Calculated properties

Within r2SCAN meta-GGA, an O vacancy with 2 N in place of 2 O beside it near the interface of amorphous HfO2 on amorphous In2O3 (0.6 Å into the amorphous In2O3 from interface 1) (remark: one site in one model; one charge is only metastable; the glass itself may hold the carrier; includes a wider rearrangement of the stack; the same calculation in HSE06 missed its lab check) is found to have a (+1/0) charge transition level above the a-In2O3 VBM of 1.90 eV.

gaseous RhOF⁻ (quartet, anion of: fluorooxorhodium) was studied in ωB97X-D3(BJ), where its net atomic charge of rhodium in the Hirshfeld scheme equals 0.07 e, its net atomic charge of oxygen in the Hirshfeld scheme equals -0.56 e, its net atomic charge of fluorine in the Hirshfeld scheme equals -0.51 e, its spin population (Hirshfeld) of the rhodium atom equals 2.17, its spin population (Hirshfeld) of the oxygen atom equals 0.73 and its spin population (Hirshfeld) of the fluorine atom equals 0.09.

Co on Al's site in GaAl7N8 (Cm) (an ordered alloy, on the 2a site with 4 N neighbours at a mean 1.90 Å, with the pure elements as reservoirs) was studied in HSE06 hybrid DFT (remark: a hybrid suits this metal reservoir poorly; not checked against measurements), where its defect formation energy at mid-gap equals 3.36 eV, its equilibrium charge state for a mid-gap Fermi level equals -1 e, its formation energy at the VBM for charge state +1 equals 3.52 eV, its formation energy at the VBM for charge state 0 equals 3.98 eV and its formation energy at the VBM for charge state -1 equals 5.98 eV.

the gas-phase reaction Al(CH3CH(CH3)O)(CH3)2 + Si(OOH)(OSiH3)3 → Al(OOSi(OSiH3)3)(CH3CH(CH3)O)(CH3) + CH4 (second reactant: a molecular model of a hydroperoxide; surface modeled: silica) was studied in r2SCAN-D4//ωB97X-D3(BJ) (remark: not checked against measurements; another of the model's groups binds in the highest saddle, which may lie too low), where its enthalpy barrier at 298 K with respect to the free reactants on the singlet potential energy surface equals -49.9 kJ mol⁻¹.